Calculated properties

Task: estimate the mBJ result for ordered Sn0.5Si0.5O2 (Cmmm) (on the lattice of SnGeO4).
Answer: computed band gap 2.47 eV

Task: estimate the r2SCAN+rVV10 result for ordered Hf0.75Zr0.25O2 (Pmm2) (remark: doubtful: it includes the strain energy of another functional's geometry).
Answer: formation energy -3.81 eV/atom

Q: What does PBEsol give for A-type La2O3?
A: The static dielectric constant is 26.1.
As measured, it has a static permittivity of 30 (approximate value).

Task: estimate the PBE result for ordered Hg0.2Zn0.8S0.6Se0.4 (R3m).
Answer: formation energy -0.65 eV/atom

Task: estimate the PBE+D3+SOC result for ordered Ga0.6Al0.4Sb (Imm2).
Answer: computed band gap 0.45 eV
In experiments on Ga0.6Al0.4Sb (alloy, F-43m), the band gap is 1.16 eV (300 K, cast ingot, p-type 8.6e17 to 2.8e18 cm-3, optical).

Q: What does MACE-MPA-0 (machine-learned potential) give for Nb4WC5 (R-3m)?
A: The volume is 11.2 Å³/atom.

Task: estimate the PBEsol result for AuScSn2O6 (Pmm2).
Answer: density 7.086 g/cm³, mean distance to the nearest neighbour 2.031 Å, lattice constant a 3.984 Å, lattice constant b 8.515 Å, lattice constant c 3.975 Å and mean distance from the Sn site to its 6 nearest neighbours 2.076 Å

Task: estimate the PET-OMat-S (machine-learned potential) result for hexagonal RbMgF3.
Answer: volume 14.7 Å³/atom

Task: estimate the RPBE result for HfWO5 (Pmn21) (-1.5% uniaxial strain along [100]).
Answer: energy relative to the unstrained cell 2.318 meV/atom and uniaxial stress, positive in tension -3.371 GPa

Q: What does PBE give for ordered AlP0.5As0.5 (R3m)?
A: The volume is 22.2 Å³/atom.

Task: estimate the HSE06 result for an isolated sheet of ordered GaTe0.5Se0.5 (+1% biaxial strain in its plane) (remark: doubtful: the step to a band edge, which was taken from another method's bands, may not hold here).
Answer: ionization potential 6.19 eV

Task: estimate the MACE-MPA-0+D3(BJ) (machine-learned potential) result for trigonal Te (P3121) (-1.5% uniaxial strain along [11-20]) (remark: doubtful: it relaxed to a cell whose proportions differ from the given one's by over 8%).
Answer: lowest optical phonon at the zone centre (negative if imaginary) 68.32 cm⁻¹

Q: What does PET-OMat-S (machine-learned potential) give for Ga6P5As (P3m1)?
A: The volume is 21.4 Å³/atom.

Q: What does PBE give for rock salt RbBr (Fm-3m) (+3% biaxial strain in the (110) plane)?
A: The density is 3.064 g/cm³, the mean distance to the nearest neighbour is 3.523 Å, the shortest distance from Br to its first shell of neighbours is 3.523 Å, the longest distance from Br to its first shell of neighbours is 3.615 Å and the strain normal to the (110) plane is -2.261 %.
When unstrained RbBr (Fm-3m) is measured, the density is 3.35 g/cm³ (single crystal, 300 K).

Q: What does MACE-MPA-0 (machine-learned potential) give for SnGe4Si (P21)?
A: The lowest optical phonon at the zone centre (negative if imaginary) is 67.03 cm⁻¹.

Task: estimate the PBEsol result for tetragonal PbTiO3 (P4mm) (remark: doubtful).
Answer: electron effective mass 0.80 m_e